Computed values

We ran binary-encounter-Bethe (BEB) theory on G0W0 levels//ωB97X-D3(BJ) on gaseous C2F3I (name: trifluoroiodoethylene) (remark: not checked against measurements) and found that its total EI cross section (10 eV) is 0.0459 Å², its total EI cross section (12 eV) is 0.544 Å², its total EI cross section (15 eV) is 1.68 Å², its total EI cross section (20 eV) is 3.64 Å², its total EI cross section (30 eV) is 7.06 Å² and its total EI cross section (50 eV) is 10.2 Å². When thermal ALD of Ru on Ru(0001) from [RuCl2(CO)3]2, then H2O (doses: 10 Pa for 2 s then 100 Pa for 10 s, with 5 s purges) is calculated with a mean-field microkinetic model on rev-vdW-DF2 (worse than guessing on published processes) (remark: this model missed its lab check; the model has no sink for the precursor's carbon, so any that stays limits growth; self-limited growth; not yet steady), the net growth per cycle of ruthenium at a deposition temperature of 200 °C is 0.71 atoms/nm². When an O atom (bonded to 1 In and 2 Ga at 1.83 to 2.30 Å) in amorphous In-Ga oxide (In:Ga = 1:5) (defect-free, quenched sample 8) is calculated with HSE06 on r2SCAN geometries (remark: such values missed their lab check; a learned potential made the glass), the ¹⁷O quadrupole coupling constant (C_Q) is 6.63 MHz. When the band of the Mo-O stretch of O bonded to Mo (mixed with the Si-O stretch of O bonded to Mo and Si; the higher in wavenumber of 2 such; one mode per cell) at the reacting site after the step O-MoOCl3* + H → O-MoOCl2* + HCl (earlier: MoOCl4 binds at O-H and loses Cl as HCl) on α-cristobalite SiO2(101) with 4.9 single silanols per nm² (1.6 nm² cell) is calculated with rev-vdW-DF2 (remark: not checked against measurements; the product may have lower forms), the out-of-plane IR intensity per cell is 110 km/mol. We ran harmonic transition-state theory on r2SCAN+rVV10//rev-vdW-DF2 on the reaction Zr(MeCp)2* → Zr(MeCp)* + (MeCp)* on Si-terminated ZrSi2(021) (axes c < a < b) (remark: the same calculation in rev-vdW-DF2 missed its lab check on barriers; DFT didn't follow the whole path) and found that its log10 of the forward rate constant in s⁻¹ at 200 °C is 0.6, its log10 of the forward rate constant in s⁻¹ at 300 °C is 2.8, its log10 of the forward rate constant in s⁻¹ at 400 °C is 4.3 and its log10 of the reverse rate constant in s⁻¹ at 300 °C, per site at unit coverages is -0.6. When a surface Ga atom (bonded to 3 O, and to 2 F of the adsorbate; 1.5 Å below the adsorbate-free surface's top heavy atom) beside reacted MoF6 (split into F5MoO (with O from the slab, on Ga) and F (on Ga)) on hydroxylated β-Ga2O3(010), with 5.8 terminal OH and 5.8 bridging OH per nm² (coverage 0.73 per nm²) is calculated with HSE06 ΔSCF on r2SCAN+rVV10 geometries (remark: its lab check passed, but had no case like this; its calibration, in a metal, may not carry over; other products may be lower), the EB(Ga 2p3/2) (adsorbate-free surface E_vac = 0, calibrated to one experimental line) is 1123.09 eV. When a Si dangling bond (backed by two Si and one Ge, a centre of the Pb family) near the interface of SiO₂ on pseudomorphic Si₀.₅Ge₀.₅(001) with the in-plane lattice constant of Si (0.9 Å into the Si0.5Ge0.5 from interface 1, total charge 0, reaction: Si• + HCl → Si-Cl + H) is calculated with r2SCAN+rVV10 (remark: one path at one site in one model; a route with other bond changes is lower; the released atom ends up bonded, not free; not checked against measurements), the transition-state energy relative to the isolated neutral dangling bond and gas-phase HCl is 0.69 eV. We ran rev-vdW-DF2 on cyclo[CH2CH2CH2CH2CH2CH2CH2CH2] adsorbed on Al/Cu-terminated θ-CuAl2(101) (remark: this method missed its lab check on binding energies) and found that its free energy of adsorption with harmonic vibrational contributions at 200 °C and 10 Pa is 0.71 eV, its free energy of adsorption with harmonic vibrational contributions at 300 °C and 10 Pa is 0.95 eV and its free energy of adsorption with harmonic vibrational contributions at 400 °C and 10 Pa is 1.19 eV. When the S–vacancy complex (S_N–V_Al) in wurtzite AlN (P6₃mc, No. 186) (charge +1, spin 3/2, about Cs symmetry, nucleus: Al with 4 N at 1.88 to 1.89 Å, 1.88 Å from the atom with the most spin, mean of 2 alike, the lower in isotropic coupling's size of 2 such) is calculated with HSE06 hybrid DFT (remark: the ground state is unsure; the isotropic part lacks core polarization), the aluminum-27 A-tensor principal value closest to zero is -8.79 MHz, the intermediate-magnitude principal component of A(²⁷Al) is -9.53 MHz and the largest-magnitude principal component of A(²⁷Al) is -9.90 MHz. We ran HSE06 on r2SCAN geometries on an O atom (bonded to 1 Ga and 3 Zn; 3.62 Å from the defect) at an O vacancy (charge +2; the missing O was bonded to 2 Ga and 1 Zn; nearest metals Ga at 2.1 Å, Zn at 2.6 Å, Zn at 3.0 Å, Ga at 3.3 Å and Zn at 3.4 Å) in a-Ga-Zn-O (cation ratio Ga:Zn = 1:5) (remark: such values missed their lab check; a learned potential made the glass; the sign means little, as η is near 1) and found that its ¹⁷O quadrupole coupling constant (C_Q) is -3.11 MHz. We ran optB86b-vdW on r2SCAN geometries on interstitial Ga (Gaᵢ) in NbSi₂ (P6₂22, No. 180) (remark: not checked against measurements; it pushes an atom of Si off its site) and found that its solution energy of Ga relative to bulk Ga is 3.47 eV. When Si migration by the vacancy mechanism in Mo2C (Pbcn) (on Mo's site, paired with a vacancy of Mo, axes a < c < b) is calculated with RPBE on r2SCAN geometries (remark: not checked against measurements; activation energies built on it missed their lab check), the migration energy along [001] is 2.82 eV, the upper bound on the migration barrier for three-dimensional diffusion is 2.93 eV and the energy of the highest solute–vacancy exchange transition state above the lowest-energy solute–vacancy pair is 2.82 eV. When the recoil ejection of H from the surface of initially bare Si(100), with buckled dimers (p(2×2)), then modified (added HCl: 6.8 per nm²) (kick along the outward normal to the H atom, which has 1 H-Si bond to the surface and lies 1.87 Å below the highest atom, 1.18 nm² cell at 0 K, one trajectory after a recoil of 3.861 eV) is calculated with r2SCAN molecular dynamics, the H kinetic energy perpendicular to the surface at 2.1 fs is 2.66 eV, the H kinetic energy perpendicular to the surface at 4.93 fs is 1.05 eV, the H kinetic energy perpendicular to the surface at 9.61 fs is 0.32 eV, the H kinetic energy perpendicular to the surface at 18.1 fs is 0.11 eV, the H kinetic energy perpendicular to the surface at 29.1 fs is 0.11 eV and the H kinetic energy perpendicular to the surface at 40.05 fs is 0.11 eV. When gaseous ZrBrF3 is calculated with ωB97X-D3(BJ), the μ_tot is 0.09 D. We ran r2SCAN+rVV10 on a (0001) slab in vacuum with 6 cation layers cleaved from bulk wurtzite GaN (space group P6_3mc) (2×2 in-plane cell, positive termination decorated with F⁻ and negative termination with H⁺, 2 of each per 35 Å²) (remark: not checked against measurements) and found that its ECoN in cation layer 1 (numbered from the positive face of the polarization) is 3.6, its ECoN in cation layer 2 (numbered from the positive face of the polarization) is 3.8, its ECoN in cation layer 3 (numbered from the positive face of the polarization) is 3.9, its ECoN in cation layer 4 (numbered from the positive face of the polarization) is 3.9, its ECoN in cation layer 5 (numbered from the positive face of the polarization) is 3.9 and its ECoN in cation layer 6 (numbered from the positive face of the polarization) is 3.8. We ran RPBE on r2SCAN geometries on vacancy-mediated migration of In in RuSi (Pm-3m, No. 221) (occupying the Si lattice site, associated with a missing Si atom) (remark: not checked against measurements; activation energies built on it missed their lab check) and found that its migration barrier in all three dimensions is 2.09 eV and its energy of the highest solute–vacancy exchange transition state above the lowest-energy solute–vacancy pair is 2.09 eV. We ran PBEsol (partly with r2SCAN force constants) + T-matrix and Boltzmann transport on interstitial C (Cᵢ) in zinc-blende InP (q = +2, without phonon-carrier scattering) (remark: the same calculation in r2SCAN missed its lab check on dopants that give free carriers; the defect's scattering is probably a little low; from a small supercell, whose images affect the defect strongly) and found that its defect concentration giving ΔκL/κL,0 = −10% at room temperature is 4.5e+17 per cm³ and its defect concentration giving ΔκL/κL,0 = −50% at room temperature is 1.3e+19 per cm³. When Bi replacing B (Bi_B) in c-BAs (lowest-energy configuration for each charge state) is calculated with HSE06 hybrid DFT (remark: not checked against measurements), the thermodynamic transition level ε(+1/0) relative to the valence band maximum at a hydrostatic volumetric strain of -1.5% is 1.044 eV, the thermodynamic transition level ε(+1/0) relative to the valence band maximum at a hydrostatic volumetric strain of +1.5% is 1.061 eV, the ε(+1/0) − E_VBM at -2% (001) biaxial strain, lowest-energy orientation is 0.913 eV, the ε(+1/0) − E_VBM at +2% (001) biaxial strain, lowest-energy orientation is 0.860 eV, the (+1/0) charge transition level above the VBM at -1% strain under uniaxial stress along [110], most favorable defect orientation is 0.954 eV and the (+1/0) charge transition level above the VBM at +1% strain under uniaxial stress along [110], most favorable defect orientation is 0.982 eV. We ran r2SCAN+rVV10 on the band of the In-O stretch of O bonded to In and Mo (mixed with the skeletal bend at Mo bonded to As, Cl and two O; skeletal bend at In bonded to three As and O; one mode per cell) at the reacting site after the step MoO2Cl2 → MoO2Cl* + Cl* on bare InAs(110) surface (cell covering 1.6 square nanometres) (remark: the product may have lower forms) and found that its average length of the stretching bonds is 2.439 Å, its k∥ (Cartesian, interatomic, along the bond) is 0.0 eV/Å² and its contribution of the assigned motion to the band is 39 %. When the surface reaction CHCCH_ads → CHC_ads + CH_ads over Rh(100) is calculated with r2SCAN+rVV10//rev-vdW-DF2 (remark: not checked against measurements), the reaction energy with each species adsorbed separately is -0.85 eV. We ran PW6B95-D3(BJ)//ωB97X-D3(BJ) on the gas-phase reaction HfF₄ + PH₃ → Hf(PH₂)F₃ + HF (remark: the same calculation in ωB97M-V missed its lab check on transition metals' reaction enthalpies) and found that its reaction enthalpy ΔHr (298 K) is 163.0 kJ mol⁻¹. We ran optB86b-vdW on a bilayer of GaSe-type In2SSe (S-In-In-Se from the bottom) on InSe in AbbA CbbC stacking (sites lettered from the bottom, anions in capitals, strained to a common lattice) (remark: not checked against measurements) and found that its valence band maximum with respect to the top-surface vacuum level is -5.767 eV and its CBM vs. vacuum (top surface) is -4.739 eV. We ran r2SCAN+rVV10//rev-vdW-DF2 on the surface reaction CHC(C)O_ads → CCO_ads + CH_ads over Ir(100) (remark: the same calculation in rev-vdW-DF2 missed its lab check) and found that its reaction barrier measured from the adsorbed reactant is 0.82 eV. When an O atom (bonded to 3 Al at 1.73 to 1.88 Å; 3.7 Å from the defect's centre; 5.4 Å into the amorphous Al2O3 from the other interface) at an O vacancy (charge 0; 4.4 Å into the amorphous Al2O3 from the interface) in a stack of Al₂O₃ on SiO₂ (both amorphous) is calculated with HSE06 hybrid DFT (remark: one small model of the interface; includes a wider rearrangement of the stack; atoms move off their sites), the IAO atomic charge of oxygen in the electronic ground state is -0.90 e.